Relaxed structures from a DFT study of a Ga vacancy near the interface of pseudomorphic Al0.5Ga0.5N on GaN(0001)

They can include metastable forms and reference structures, such as a clean host or a free molecule. Learned potentials proposed many of the starting structures, and made any amorphous part.

A periodic cell (Al40Ga119N160, charge +3), relaxed in r2SCAN:
319
Lattice="12.7344 0 0 0 11.0283 0 0 0 25.6158" pbc="T T T"
N 0.001 1.843 0.722
N 3.182 1.84 0.677
N 6.369 1.842 0.728
N 9.548 1.841 0.683
N 1.589 4.601 0.678
N 4.777 4.599 0.728
N 7.957 4.595 0.685
N 11.143 4.6 0.728
N 3.185 7.356 0.728
N 6.365 7.352 0.683
N 9.552 7.355 0.728
N 12.732 7.356 0.683
N 1.593 10.114 0.723
N 4.775 10.109 0.677
N 7.96 10.112 0.727
N 11.139 10.111 0.678
Ga 1.597 0.927 1.329
Ga 4.771 0.915 1.319
Ga 7.965 0.922 1.341
Ga 11.138 0.917 1.322
Ga 0.007 3.684 1.334
Ga 3.176 3.677 1.32
Ga 6.373 3.681 1.342
Ga 9.547 3.675 1.331
Ga 1.586 6.435 1.329
Ga 4.781 6.439 1.342
Ga 7.955 6.431 1.33
Ga 11.149 6.44 1.341
Ga 3.191 9.198 1.334
Ga 6.363 9.188 1.328
Ga 9.557 9.195 1.34
Ga 12.728 9.193 1.322
N 1.59 0.928 3.296
N 4.773 0.916 3.283
N 7.958 0.922 3.303
N 11.136 0.919 3.286
N 0.002 3.687 3.293
N 3.174 3.684 3.284
N 6.363 3.68 3.304
N 9.548 3.679 3.297
N 1.587 6.443 3.296
N 4.772 6.439 3.304
N 7.954 6.433 3.295
N 11.144 6.44 3.304
N 3.186 9.2 3.295
N 6.363 9.19 3.294
N 9.548 9.193 3.301
N 12.727 9.199 3.288
Ga 3.18 1.842 3.932
Ga 6.359 1.839 3.926
Ga 9.55 1.842 3.931
Ga 12.731 1.843 3.935
Ga 1.588 4.606 3.928
Ga 4.766 4.595 3.927
Ga 7.956 4.597 3.932
Ga 11.141 4.598 3.928
Ga 3.178 7.362 3.929
Ga 6.365 7.353 3.933
Ga 9.544 7.353 3.929
Ga 12.732 7.365 3.933
Ga 1.588 10.123 3.936
Ga 4.777 10.111 3.931
Ga 7.954 10.11 3.929
Ga 11.136 10.114 3.931
N 3.344 1.932 5.824
N 12.576 1.936 5.832
N 1.597 9.943 5.835
N 6.375 1.839 5.885
N 9.536 1.84 5.888
N 1.591 4.612 5.888
N 4.776 4.608 5.885
N 7.957 4.594 5.889
N 11.137 4.607 5.887
N 6.369 7.35 5.889
N 3.188 7.355 5.888
N 9.545 7.351 5.887
N 12.728 7.353 5.89
N 4.786 10.107 5.889
N 7.957 10.104 5.888
N 11.135 10.109 5.89
Ga 4.769 0.902 6.541
Ga 7.96 0.903 6.54
Ga 11.152 0.908 6.542
Ga 0.015 3.686 6.542
Ga 3.166 3.683 6.54
Ga 6.366 3.676 6.531
Ga 9.553 3.677 6.532
Ga 1.592 6.449 6.532
Ga 4.782 6.443 6.541
Ga 7.96 6.432 6.533
Ga 11.136 6.445 6.54
Ga 3.198 9.211 6.545
Ga 6.373 9.186 6.534
Ga 9.548 9.188 6.533
Ga 12.727 9.211 6.543
N 4.78 0.916 8.484
N 7.955 0.915 8.485
N 11.13 0.917 8.485
N 3.182 3.685 8.483
N 6.364 3.675 8.481
N 9.548 3.676 8.48
N 12.729 3.687 8.488
N 1.59 6.437 8.482
N 4.776 6.435 8.485
N 7.956 6.433 8.482
N 11.136 6.436 8.485
N 3.188 9.186 8.49
N 6.366 9.189 8.483
N 9.547 9.19 8.484
N 12.725 9.186 8.486
N 1.584 0.916 8.682
Ga 3.191 1.844 9.101
Ga 6.367 1.839 9.128
Ga 9.542 1.841 9.126
Ga 12.715 1.846 9.104
Ga 1.589 4.601 9.127
Ga 4.776 4.596 9.128
Ga 7.957 4.596 9.124
Ga 11.132 4.599 9.129
Ga 3.182 7.347 9.131
Ga 12.729 7.349 9.127
Ga 6.369 7.353 9.129
Ga 9.543 7.352 9.131
Ga 1.587 10.094 9.111
Ga 4.778 10.107 9.131
Ga 7.955 10.106 9.132
Ga 11.135 10.108 9.129
N 3.189 1.841 11.077
N 6.365 1.837 11.077
N 9.548 1.839 11.073
N 12.723 1.84 11.083
N 1.592 4.598 11.074
N 4.773 4.594 11.077
N 7.959 4.596 11.072
N 11.135 4.595 11.078
N 3.181 7.348 11.08
N 6.369 7.353 11.075
N 9.545 7.351 11.08
N 12.733 7.351 11.074
N 1.588 10.098 11.088
N 4.778 10.109 11.077
N 7.955 10.107 11.081
N 11.141 10.109 11.076
Ga 1.59 0.919 11.7
Ga 4.779 0.916 11.723
Ga 7.958 0.918 11.715
Ga 11.131 0.915 11.723
Ga 3.182 3.683 11.722
Ga 6.369 3.677 11.714
Ga 9.545 3.675 11.725
Ga 12.731 3.685 11.711
Ga 1.588 6.435 11.726
Ga 4.778 6.433 11.716
Ga 7.956 6.43 11.726
Ga 11.139 6.434 11.715
Ga 3.19 9.185 11.714
Ga 6.368 9.186 11.728
Ga 9.547 9.188 11.717
Ga 12.724 9.183 11.724
N 1.621 0.936 13.654
N 4.743 0.901 13.682
N 7.989 0.936 13.662
N 11.111 0.901 13.683
N 0.029 3.692 13.66
N 3.152 3.657 13.681
N 6.397 3.694 13.661
N 9.518 3.658 13.684
N 1.56 6.414 13.684
N 7.927 6.414 13.685
N 4.806 6.45 13.662
N 11.172 6.45 13.662
N 3.212 9.208 13.662
N 6.335 9.171 13.686
N 9.58 9.207 13.663
N 12.703 9.171 13.684
Ga -0.001 1.837 14.282
Al 3.183 1.837 14.267
Ga 6.369 1.839 14.284
Al 9.548 1.839 14.27
Al 1.591 4.595 14.268
Ga 4.778 4.595 14.284
Al 7.958 4.595 14.271
Ga 11.139 4.595 14.283
Ga 3.184 7.349 14.284
Al 12.733 7.349 14.271
Al 6.367 7.351 14.272
Ga 9.549 7.351 14.285
Ga 1.591 10.109 14.282
Al 4.777 10.107 14.27
Ga 7.959 10.109 14.285
Al 11.14 10.107 14.27
N 3.15 1.818 16.161
N 9.518 1.818 16.164
N 0.029 1.854 16.236
N 6.396 1.854 16.238
N 1.558 4.575 16.162
N 4.804 4.611 16.238
N 7.926 4.575 16.165
N 11.172 4.611 16.238
N 6.334 7.332 16.165
N 12.701 7.333 16.164
N 3.212 7.369 16.238
N 9.579 7.368 16.239
N 1.62 10.126 16.237
N 4.742 10.09 16.163
N 7.988 10.125 16.239
N 11.11 10.09 16.163
Al 1.596 0.921 16.804
Ga 4.766 0.914 16.809
Al 7.962 0.92 16.805
Ga 11.134 0.913 16.809
Al 0.003 3.678 16.804
Ga 3.175 3.67 16.808
Al 6.371 3.678 16.805
Ga 9.542 3.67 16.809
Ga 1.583 6.428 16.808
Al 4.779 6.435 16.805
Ga 7.95 6.427 16.81
Al 11.146 6.435 16.805
Al 3.187 9.192 16.804
Ga 6.359 9.184 16.809
Al 9.554 9.191 16.805
Ga 12.726 9.185 16.809
N 1.626 0.939 18.698
N 7.993 0.938 18.7
N 0.034 3.695 18.698
N 6.401 3.695 18.7
N 4.809 6.452 18.699
N 11.177 6.452 18.699
N 3.218 9.21 18.698
N 9.585 9.21 18.7
N 4.743 0.9 18.768
N 11.111 0.9 18.768
N 3.152 3.657 18.767
N 9.519 3.657 18.769
N 1.56 6.414 18.767
N 7.927 6.413 18.77
N 6.335 9.171 18.769
N 12.703 9.171 18.768
Ga 0.007 1.841 19.334
Al 3.179 1.835 19.333
Ga 6.374 1.841 19.335
Al 9.546 1.834 19.334
Al 1.587 4.591 19.333
Ga 4.783 4.598 19.334
Al 7.955 4.591 19.334
Ga 11.15 4.598 19.334
Al 6.363 7.348 19.334
Al 12.73 7.348 19.333
Ga 3.191 7.355 19.334
Ga 9.558 7.355 19.335
Ga 1.599 10.113 19.334
Al 4.771 10.105 19.334
Ga 7.966 10.112 19.334
Al 11.138 10.106 19.334
N 3.149 1.818 21.23
N 9.516 1.818 21.231
N 1.557 4.575 21.23
N 7.924 4.574 21.232
N 6.332 7.331 21.231
N 12.699 7.332 21.23
N 4.741 10.088 21.23
N 11.107 10.089 21.231
N 0.031 1.856 21.299
N 6.399 1.855 21.3
N 4.807 4.612 21.3
N 11.173 4.613 21.3
N 3.215 7.37 21.299
N 9.582 7.369 21.3
N 1.623 10.127 21.299
N 7.99 10.127 21.3
Al 1.596 0.921 21.859
Ga 4.768 0.914 21.858
Al 7.963 0.92 21.861
Ga 11.134 0.914 21.858
Al 0.004 3.678 21.86
Ga 3.176 3.671 21.858
Al 6.371 3.677 21.861
Ga 9.543 3.671 21.86
Ga 1.584 6.429 21.858
Al 4.779 6.435 21.861
Ga 7.951 6.428 21.86
Al 11.146 6.435 21.861
Al 3.188 9.192 21.86
Ga 6.359 9.184 21.859
Al 9.555 9.191 21.861
Ga 12.726 9.185 21.858
N 1.627 0.941 23.761
N 4.742 0.9 23.825
N 7.994 0.94 23.764
N 11.108 0.901 23.825
N 0.034 3.699 23.762
N 3.149 3.658 23.825
N 6.402 3.697 23.765
N 9.517 3.657 23.828
N 1.558 6.416 23.826
N 7.925 6.413 23.828
N 4.81 6.454 23.764
N 11.178 6.455 23.765
N 3.218 9.212 23.762
N 6.334 9.17 23.826
N 9.585 9.211 23.764
N 12.7 9.172 23.825
Ga 0.004 1.842 24.375
Al 3.181 1.837 24.384
Ga 6.371 1.84 24.379
Al 9.548 1.837 24.389
Al 1.589 4.596 24.386
Ga 4.779 4.598 24.379
Al 7.956 4.593 24.392
Ga 11.146 4.599 24.38
Ga 3.187 7.356 24.379
Al 6.364 7.351 24.391
Ga 9.555 7.355 24.382
Al 12.732 7.353 24.389
Ga 1.596 10.114 24.375
Al 4.773 10.108 24.386
Ga 7.963 10.111 24.381
Al 11.14 10.109 24.387

A periodic cell (Al40Ga119N160, charge +4, net moment 1 μB), relaxed in r2SCAN:
319
Lattice="12.7344 0 0 0 11.0283 0 0 0 25.6158" pbc="T T T"
N 3.194 1.863 0.676
N 6.368 1.86 0.722
N 9.534 1.857 0.677
N 1.598 4.627 0.674
N 4.779 4.622 0.723
N 7.952 4.61 0.678
N 11.13 4.625 0.722
N 3.185 7.384 0.741
N 6.361 7.369 0.682
N 9.544 7.367 0.726
N 12.73 7.376 0.694
N 1.591 10.119 0.732
N 4.762 10.121 0.691
N 7.953 10.127 0.727
N 11.137 10.107 0.688
N -0.001 1.859 0.792
Ga 1.638 0.922 1.265
Ga 4.783 0.929 1.305
Ga 7.949 0.934 1.323
Ga 11.093 0.909 1.255
Ga 3.188 3.704 1.297
Ga 6.368 3.699 1.323
Ga 9.533 3.695 1.306
Ga 0.003 3.75 1.264
Ga 7.944 6.444 1.312
Ga 1.591 6.463 1.315
Ga 4.78 6.46 1.331
Ga 11.137 6.466 1.323
Ga 6.356 9.201 1.317
Ga 9.536 9.2 1.323
Ga 12.732 9.205 1.327
Ga 3.183 9.216 1.351
N 4.776 0.933 3.281
N 7.957 0.935 3.298
N 11.119 0.92 3.296
N 1.611 0.954 3.304
N 0 3.73 3.297
N 3.182 3.711 3.273
N 6.362 3.697 3.296
N 9.545 3.691 3.288
N 7.947 6.445 3.288
N 1.588 6.462 3.296
N 4.764 6.469 3.304
N 11.143 6.46 3.3
N 0.008 9.227 3.336
N 6.35 9.208 3.295
N 9.541 9.205 3.297
Ga 12.724 1.869 3.445
N 3.144 9.245 3.359
Ga 3.205 1.881 3.867
Ga 6.363 1.86 3.897
Ga 9.53 1.863 3.893
Ga 1.612 4.631 3.886
Ga 4.778 4.629 3.902
Ga 7.949 4.614 3.911
Ga 11.119 4.624 3.884
Ga 0 7.369 3.907
Ga 3.178 7.388 3.916
Ga 6.364 7.372 3.915
Ga 9.532 7.362 3.897
Ga 4.773 10.133 3.921
Ga 7.943 10.122 3.903
Ga 11.123 10.104 3.9
Ga 1.566 10.184 3.949
N 3.392 1.974 5.796
N 9.557 1.85 5.868
N 6.371 1.856 5.873
N 1.613 4.624 5.866
N 4.778 4.631 5.877
N 7.963 4.592 5.879
N 11.132 4.591 5.864
N 9.534 7.339 5.869
N 0.004 7.356 5.883
N 3.172 7.413 5.892
N 6.367 7.364 5.882
N 4.766 10.123 5.895
N 7.948 10.117 5.878
N 11.123 10.077 5.875
N 1.544 10.302 6.1
Ga 4.811 0.906 6.523
Ga 7.916 0.913 6.516
Ga 3.201 3.729 6.525
Ga 6.365 3.693 6.513
Ga 9.533 3.683 6.533
Ga 7.94 6.423 6.52
Ga 1.62 6.493 6.535
Ga 4.78 6.464 6.518
Ga 11.108 6.463 6.521
Ga 9.485 9.143 6.524
Ga 6.365 9.187 6.525
Ga 10.854 0.736 6.618
Ga 0.012 4.024 6.607
Ga 12.64 9.128 6.58
Ga 3.23 9.212 6.594
N 1.176 0.451 6.746
N 1.329 0.57 8.009
N 0.016 3.653 8.448
N 4.791 0.889 8.469
N 7.969 0.899 8.466
N 11.116 0.885 8.47
N 3.185 3.675 8.466
N 6.37 3.66 8.471
N 9.549 3.656 8.472
N 1.597 6.407 8.477
N 4.785 6.425 8.471
N 7.959 6.42 8.47
N 11.137 6.396 8.467
N 3.222 9.141 8.514
N 12.701 9.121 8.491
N 6.372 9.183 8.475
N 9.547 9.168 8.471
Ga 12.689 1.824 9.042
Ga 6.415 1.834 9.136
Ga 4.821 4.619 9.135
Ga 7.957 4.593 9.129
Ga 11.105 4.579 9.149
Ga 6.38 7.348 9.13
Ga 9.54 7.328 9.136
Ga 12.723 7.283 9.15
Ga 1.601 9.933 9.129
Ga 7.958 10.088 9.137
Ga 9.521 1.842 9.152
Ga 3.452 1.969 9.204
Ga 1.617 4.59 9.158
Ga 3.204 7.302 9.156
Ga 4.802 10.08 9.161
Ga 11.125 10.052 9.164
N 0.028 1.804 10.972
N 1.595 10.094 11.036
N 3.195 1.823 11.054
N 6.373 1.822 11.071
N 9.563 1.825 11.071
N 1.599 4.579 11.071
N 4.778 4.578 11.071
N 7.967 4.581 11.066
N 11.15 4.569 11.07
N 0.007 7.33 11.074
N 3.184 7.329 11.086
N 6.375 7.339 11.069
N 9.556 7.332 11.073
N 4.787 10.095 11.083
N 7.964 10.093 11.075
N 11.148 10.091 11.075
Ga 1.595 0.894 11.7
Ga 7.969 0.899 11.733
Ga 11.152 0.901 11.717
Ga 0.009 3.65 11.707
Ga 6.379 3.665 11.729
Ga 9.549 3.662 11.742
Ga 4.789 6.423 11.734
Ga 7.961 6.417 11.737
Ga 11.145 6.416 11.733
Ga -0.001 9.167 11.736
Ga 3.198 9.171 11.727
Ga 6.379 9.168 11.744
Ga 9.549 9.169 11.733
Ga 4.803 0.888 11.755
Ga 3.189 3.682 11.753
Ga 1.593 6.42 11.75
N 1.63 0.927 13.628
N 0.038 3.673 13.638
N 4.749 0.893 13.685
N 7.997 0.927 13.662
N 11.127 0.894 13.661
N 3.158 3.646 13.682
N 9.526 3.648 13.682
N 6.404 3.685 13.66
N 1.564 6.401 13.688
N 4.812 6.441 13.665
N 7.934 6.405 13.683
N 11.18 6.438 13.662
N 3.217 9.199 13.656
N 6.342 9.162 13.688
N 9.589 9.198 13.662
N 12.713 9.162 13.675
Ga 0.01 1.827 14.294
Al 3.187 1.827 14.281
Ga 6.379 1.833 14.302
Al 9.56 1.829 14.278
Al 1.593 4.582 14.282
Ga 4.786 4.588 14.303
Al 7.965 4.587 14.284
Ga 11.151 4.582 14.294
Al 0.004 7.341 14.285
Ga 3.19 7.342 14.3
Al 6.374 7.342 14.286
Ga 9.557 7.342 14.3
Ga 1.599 10.102 14.294
Al 4.781 10.097 14.285
Ga 7.967 10.1 14.302
Al 11.149 10.101 14.276
N 0.036 1.849 16.235
N 3.151 1.813 16.162
N 9.525 1.813 16.162
N 6.4 1.85 16.243
N 1.56 4.569 16.163
N 4.807 4.606 16.243
N 7.931 4.57 16.167
N 11.179 4.605 16.237
N 6.338 7.328 16.168
N 12.705 7.33 16.166
N 3.215 7.366 16.241
N 9.585 7.364 16.242
N 1.625 10.125 16.236
N 4.745 10.085 16.166
N 7.993 10.122 16.243
N 11.115 10.088 16.16
Al 1.6 0.918 16.819
Ga 4.769 0.91 16.822
Al 7.97 0.918 16.816
Ga 11.139 0.909 16.822
Al 0.009 3.673 16.818
Ga 3.177 3.666 16.823
Al 6.376 3.675 16.818
Ga 9.547 3.666 16.82
Ga 1.586 6.423 16.821
Al 4.784 6.433 16.817
Ga 7.955 6.424 16.822
Al 11.152 6.431 16.816
Al 3.191 9.19 16.816
Ga 6.363 9.181 16.822
Al 9.561 9.19 16.815
Ga 12.729 9.183 16.821
N 1.628 0.941 18.707
N 7.997 0.941 18.705
N 0.037 3.695 18.707
N 6.404 3.698 18.705
N 4.811 6.455 18.704
N 11.18 6.453 18.704
N 3.218 9.213 18.704
N 9.59 9.212 18.704
N 4.744 0.903 18.773
N 11.115 0.902 18.774
N 3.152 3.658 18.775
N 9.523 3.658 18.774
N 1.561 6.415 18.773
N 7.929 6.417 18.774
N 6.337 9.174 18.773
N 12.705 9.174 18.774
Ga 0.01 1.844 19.348
Al 3.18 1.837 19.345
Ga 6.377 1.844 19.341
Al 9.549 1.837 19.343
Al 1.588 4.594 19.345
Ga 4.785 4.602 19.342
Al 7.957 4.595 19.34
Ga 11.153 4.601 19.344
Ga 3.193 7.359 19.342
Al 6.364 7.352 19.341
Ga 9.561 7.359 19.342
Al 12.732 7.351 19.341
Ga 1.601 10.116 19.346
Al 4.772 10.109 19.341
Ga 7.969 10.115 19.341
Al 11.14 10.109 19.344
N 3.148 1.824 21.241
N 9.518 1.823 21.239
N 1.556 4.583 21.241
N 7.925 4.582 21.234
N 6.332 7.339 21.235
N 12.7 7.34 21.235
N 4.74 10.095 21.235
N 11.108 10.098 21.24
N 0.031 1.863 21.315
N 6.398 1.863 21.304
N 4.807 4.622 21.304
N 11.175 4.62 21.31
N 3.214 7.379 21.305
N 9.582 7.378 21.305
N 1.623 10.136 21.311
N 7.99 10.134 21.304
Al 1.596 0.93 21.87
Ga 4.77 0.919 21.86
Al 7.962 0.928 21.861
Ga 11.134 0.921 21.866
Al 0.004 3.687 21.869
Ga 3.178 3.681 21.859
Al 6.371 3.687 21.861
Ga 9.541 3.68 21.858
Ga 1.585 6.44 21.861
Al 4.779 6.446 21.864
Ga 7.95 6.436 21.859
Al 11.147 6.446 21.863
Al 3.189 9.2 21.863
Ga 6.358 9.192 21.861
Al 9.553 9.2 21.864
Ga 12.726 9.192 21.86
N 4.742 0.909 23.83
N 11.11 0.911 23.85
N 1.624 0.953 23.785
N 7.992 0.951 23.764
N 0.034 3.708 23.783
N 3.151 3.672 23.829
N 6.401 3.71 23.763
N 9.513 3.67 23.828
N 1.558 6.433 23.834
N 7.922 6.427 23.828
N 4.808 6.471 23.767
N 11.178 6.471 23.768
N 3.218 9.224 23.767
N 6.329 9.184 23.831
N 9.583 9.223 23.768
N 12.699 9.182 23.833
Ga 0.003 1.854 24.377
Al 3.191 1.855 24.375
Ga 6.371 1.855 24.369
Al 9.538 1.853 24.376
Al 1.597 4.616 24.374
Ga 4.784 4.616 24.37
Al 7.952 4.609 24.382
Ga 11.135 4.618 24.363
Ga 3.19 7.373 24.381
Al 6.363 7.365 24.386
Ga 9.549 7.367 24.372
Al 12.731 7.366 24.389
Ga 1.596 10.114 24.368
Al 4.771 10.119 24.389
Ga 7.958 10.124 24.373
Al 11.138 10.11 24.382

A periodic cell (Al40Ga119N160, charge +4, net moment 1 μB), relaxed in r2SCAN:
319
Lattice="12.7344 0 0 0 11.0283 0 0 0 25.6158" pbc="T T T"
N 3.189 1.836 0.683
N 6.362 1.826 0.747
N 9.549 1.824 0.7
N 12.722 1.838 0.729
N 1.587 4.574 0.7
N 4.773 4.577 0.74
N 7.954 4.583 0.688
N 11.142 4.577 0.74
N 3.188 7.321 0.722
N 6.362 7.341 0.686
N 9.549 7.343 0.731
N 12.723 7.319 0.677
N 4.785 10.113 0.689
N 7.957 10.106 0.735
N 11.122 10.113 0.688
N 1.59 10.091 0.796
Ga 1.593 0.954 1.249
Ga 12.675 9.144 1.244
Ga 4.766 0.918 1.331
Ga 7.96 0.914 1.342
Ga 11.135 0.918 1.33
Ga 3.179 3.665 1.331
Ga 6.374 3.668 1.338
Ga 9.537 3.662 1.325
Ga 12.732 3.67 1.343
Ga 1.584 6.412 1.306
Ga 4.79 6.413 1.328
Ga 7.951 6.417 1.318
Ga 11.13 6.412 1.329
Ga 3.237 9.149 1.26
Ga 6.372 9.174 1.315
Ga 9.539 9.179 1.328
N 1.59 0.895 3.277
N 4.732 0.922 3.348
N 7.957 0.918 3.321
N 11.174 0.921 3.347
N 0.01 3.639 3.345
N 3.166 3.637 3.337
N 6.366 3.662 3.309
N 9.545 3.66 3.301
N 1.586 6.419 3.289
N 4.775 6.409 3.304
N 7.953 6.42 3.295
N 11.139 6.408 3.304
N 3.21 9.155 3.293
N 6.359 9.18 3.296
N 9.55 9.182 3.303
N 12.697 9.152 3.283
Ga 1.586 10.062 3.396
Ga 0.051 1.809 3.926
Ga 3.124 1.81 3.933
Ga 6.357 1.834 3.929
Ga 9.553 1.835 3.933
Ga 1.589 4.593 3.925
Ga 4.776 4.568 3.912
Ga 7.956 4.584 3.923
Ga 11.133 4.568 3.912
Ga 3.185 7.313 3.889
Ga 6.368 7.337 3.913
Ga 9.543 7.336 3.909
Ga 12.725 7.313 3.893
Ga 4.786 10.104 3.899
Ga 7.954 10.103 3.903
Ga 11.126 10.104 3.899
N 6.3 1.821 5.899
N 9.612 1.82 5.901
N 4.753 4.548 5.882
N 11.158 4.547 5.883
N 1.589 4.637 5.888
N 7.956 4.575 5.889
N -0.001 7.331 5.867
N 3.178 7.331 5.865
N 6.358 7.346 5.883
N 9.553 7.345 5.881
N 4.764 10.124 5.87
N 7.955 10.121 5.872
N 11.148 10.124 5.869
N 0.347 1.773 6.066
N 2.83 1.774 6.067
Ga 7.955 0.923 6.53
Ga 6.366 3.662 6.537
Ga 9.545 3.662 6.538
Ga 4.809 6.376 6.527
Ga 7.956 6.416 6.526
Ga 11.101 6.376 6.527
Ga 6.414 9.179 6.527
Ga 9.497 9.178 6.527
Ga 4.728 0.893 6.579
Ga 11.185 0.893 6.579
Ga 0.034 3.748 6.567
Ga 3.143 3.748 6.567
Ga 1.589 6.451 6.551
Ga 3.499 8.996 6.626
Ga 12.413 8.996 6.626
N 1.588 1.329 6.672
N 1.589 1.083 8.102
N 4.766 0.937 8.488
N 7.955 0.935 8.473
N 11.145 0.937 8.488
N 3.179 3.731 8.485
N 6.362 3.694 8.481
N 9.549 3.694 8.479
N 12.732 3.73 8.487
N 7.956 6.449 8.471
N 1.589 6.463 8.481
N 4.768 6.458 8.47
N 11.142 6.458 8.47
N 3.187 9.215 8.457
N 6.36 9.209 8.466
N 9.551 9.209 8.468
N 12.725 9.215 8.455
Ga 1.588 10.126 9.026
Ga 3.219 1.909 9.091
Ga 6.379 1.865 9.138
Ga 9.533 1.866 9.136
Ga 12.692 1.908 9.094
Ga 4.793 4.624 9.147
Ga 7.957 4.615 9.133
Ga 11.116 4.624 9.147
Ga 6.373 7.368 9.132
Ga 9.538 7.367 9.134
Ga 7.955 10.129 9.136
Ga 1.589 4.631 9.16
Ga 3.179 7.338 9.161
Ga 12.732 7.34 9.159
Ga 4.806 10.142 9.159
Ga 11.108 10.142 9.159
N 0.01 1.853 11.02
N 3.166 1.856 11.014
N 1.586 10.161 10.963
N 6.359 1.854 11.072
N 9.551 1.857 11.067
N 1.59 4.624 11.079
N 4.769 4.614 11.078
N 7.958 4.613 11.069
N 11.137 4.614 11.078
N 0.001 7.379 11.072
N 3.175 7.377 11.078
N 6.365 7.371 11.066
N 9.546 7.368 11.071
N 4.776 10.129 11.069
N 7.953 10.124 11.071
N 11.14 10.129 11.069
Ga 1.59 0.946 11.704
Ga 4.768 0.942 11.723
Ga 7.957 0.935 11.726
Ga 11.139 0.942 11.724
Ga 3.178 3.696 11.729
Ga 6.368 3.695 11.727
Ga 9.542 3.693 11.738
Ga 12.732 3.698 11.718
Ga 7.953 6.447 11.735
Ga 1.586 6.456 11.75
Ga 4.779 6.454 11.732
Ga 11.134 6.454 11.732
Ga 0 9.22 11.713
Ga 3.176 9.223 11.701
Ga 6.368 9.201 11.74
Ga 9.543 9.203 11.729
N 1.62 0.951 13.633
N 0.029 3.704 13.65
N 3.202 9.23 13.635
N 4.735 0.919 13.668
N 11.114 0.919 13.668
N 7.987 0.951 13.659
N 3.148 3.667 13.672
N 6.394 3.709 13.66
N 9.517 3.673 13.683
N 1.558 6.431 13.686
N 7.924 6.43 13.683
N 4.801 6.468 13.662
N 11.173 6.468 13.662
N 6.331 9.187 13.682
N 9.58 9.223 13.66
N 12.709 9.194 13.659
Ga 0 1.852 14.292
Al 3.179 1.851 14.276
Ga 6.364 1.853 14.292
Al 9.548 1.852 14.278
Al 1.588 4.606 14.278
Ga 4.773 4.609 14.294
Al 7.956 4.609 14.282
Ga 11.141 4.609 14.294
Ga 3.182 7.373 14.293
Al 6.364 7.366 14.284
Ga 9.548 7.367 14.298
Al 12.732 7.371 14.278
Ga 1.59 10.128 14.293
Al 4.768 10.125 14.271
Ga 7.957 10.125 14.297
Al 11.142 10.125 14.272
N 3.144 1.827 16.161
N 9.517 1.827 16.163
N 0.029 1.863 16.236
N 6.391 1.863 16.238
N 1.555 4.585 16.163
N 4.799 4.621 16.239
N 7.923 4.585 16.166
N 11.171 4.621 16.239
N 6.33 7.343 16.168
N 12.698 7.347 16.163
N 3.209 7.383 16.238
N 9.577 7.379 16.242
N 1.618 10.138 16.236
N 4.735 10.1 16.158
N 7.985 10.135 16.241
N 11.109 10.1 16.159
Al 1.593 0.931 16.817
Ga 4.762 0.922 16.818
Al 7.96 0.93 16.812
Ga 11.132 0.922 16.819
Al 0.002 3.687 16.813
Ga 3.171 3.679 16.819
Al 6.368 3.687 16.813
Ga 9.539 3.68 16.818
Ga 1.58 6.439 16.817
Al 4.776 6.445 16.813
Ga 7.947 6.437 16.82
Al 11.145 6.445 16.813
Al 3.185 9.204 16.815
Ga 6.353 9.195 16.818
Al 9.553 9.202 16.813
Ga 12.723 9.196 16.821
N 1.623 0.942 18.708
N 7.99 0.944 18.703
N 0.031 3.699 18.704
N 6.398 3.7 18.703
N 4.805 6.458 18.705
N 11.175 6.458 18.705
N 3.213 9.216 18.707
N 9.583 9.216 18.704
N 4.739 0.904 18.775
N 11.108 0.904 18.775
N 3.148 3.66 18.774
N 9.516 3.661 18.773
N 1.557 6.419 18.774
N 7.924 6.419 18.775
N 6.33 9.177 18.774
N 12.7 9.177 18.777
Ga 0.004 1.846 19.344
Al 3.175 1.838 19.344
Ga 6.372 1.846 19.34
Al 9.542 1.839 19.34
Al 1.584 4.595 19.339
Ga 4.78 4.602 19.34
Al 7.951 4.595 19.341
Ga 11.146 4.602 19.34
Ga 3.188 7.361 19.343
Al 6.359 7.353 19.34
Ga 9.555 7.361 19.34
Al 12.726 7.353 19.343
Ga 1.596 10.117 19.346
Al 4.767 10.11 19.343
Ga 7.963 10.118 19.34
Al 11.135 10.11 19.343
N 3.143 1.816 21.243
N 9.511 1.817 21.237
N 1.553 4.573 21.236
N 7.92 4.572 21.238
N 6.329 7.331 21.236
N 12.695 7.332 21.243
N 4.736 10.087 21.242
N 11.105 10.087 21.242
N 0.029 1.854 21.314
N 6.396 1.855 21.307
N 4.804 4.61 21.306
N 11.17 4.611 21.306
N 3.212 7.37 21.313
N 9.578 7.369 21.306
N 1.619 10.125 21.319
N 7.987 10.127 21.307
Al 1.592 0.919 21.871
Ga 4.767 0.914 21.859
Al 7.959 0.921 21.867
Ga 11.127 0.914 21.859
Al 0 3.679 21.863
Ga 3.172 3.672 21.86
Al 6.368 3.676 21.866
Ga 9.538 3.669 21.863
Ga 1.58 6.424 21.858
Al 4.779 6.431 21.862
Ga 7.947 6.426 21.86
Al 11.139 6.431 21.863
Al 3.186 9.191 21.87
Ga 6.358 9.183 21.86
Al 9.549 9.19 21.864
Ga 12.721 9.184 21.865
N 1.623 0.931 23.79
N 4.742 0.896 23.833
N 7.991 0.936 23.775
N 11.101 0.896 23.833
N 9.514 3.649 23.837
N 0.032 3.693 23.771
N 3.146 3.652 23.834
N 6.399 3.689 23.774
N 1.554 6.401 23.834
N 4.812 6.443 23.769
N 7.922 6.406 23.832
N 11.17 6.443 23.768
N 3.216 9.205 23.788
N 6.332 9.164 23.834
N 9.581 9.205 23.77
N 12.696 9.164 23.853
Al 3.189 1.837 24.377
Ga 6.37 1.835 24.384
Al 9.543 1.831 24.395
Ga 12.723 1.842 24.364
Al 1.587 4.582 24.391
Ga 4.779 4.588 24.38
Al 7.954 4.587 24.39
Ga 11.14 4.589 24.379
Ga 3.188 7.333 24.361
Al 6.364 7.343 24.386
Ga 9.549 7.347 24.374
Al 12.725 7.331 24.375
Ga 1.592 10.101 24.373
Al 4.782 10.109 24.381
Ga 7.96 10.108 24.378
Al 11.125 10.109 24.381
